Calculated properties

Sc2TiO5 [Cmcm] by HSE06 hybrid DFT → calculated direct band gap 5.08 eV, density 3.64 g/cm^3, energy above the lowest-energy combination of other phases 7 meV/atom
Cl4GdLi [I4_1/a] by r2SCAN meta-GGA → density 3.68 g/cm^3, energy above the lowest-energy combination of other phases 1 meV/atom, energy of cohesion 4.22 eV per atom